Formula  Symmetry  Method  Formation energy from the elements [eV/atom]  measured
Sc2SrO4  Cmcm  PBE  -3.31  -
BiBr3  Pnma  r2SCAN+D4  -0.78  BiBr3 (P21/c): formation enthalpy = -276 kJ/mol (298 K)
ZnYNa3S4  R3m  r2SCAN+rVV10  -1.53  -
Rh8Ru  I4/mmm  r2SCAN  0.00  -
Ni6MgCaC2  Fm-3m  PBE  -0.07  -
BeLi2Cl4  I-42m  PBE  -1.71  BeLi2Cl4 (phase not stated): formation enthalpy = -1320 kJ/mol (298 K)
Ti2SrBaSe6  C2  r2SCAN  -1.69  -
fluorite CaF2  -  r2SCAN  -4.25  formation enthalpy = -1215 kJ/mol (298.15 K)